Computed values

Compound	Space group	Method	Result
La2Pt2Si3Ge	Amm2	r2SCAN	average distance d_avg from Si to the 3 nearest atoms 2.459 angstrom
Si2Ge3C3	Cm	r2SCAN	average distance d_avg from Si to the 3 nearest atoms 2.096 angstrom; average distance d_avg from Ge to the 3 nearest atoms 2.041 angstrom
Y4Au6SiGe	Fmm2	r2SCAN	average distance d_avg from Si to the 3 nearest atoms 2.464 angstrom
Y4Au4Si3Ge	Cm	r2SCAN	average distance d_avg from Si to the 3 nearest atoms 2.485 angstrom; average distance d_avg from Ge to the 3 nearest atoms 2.550 angstrom